Calculated properties

According to DFT-PBEsol, EuPtAl2Ga (Fmm2) has a magnetic moment per atom of 1.36 Bohr magnetons per atom.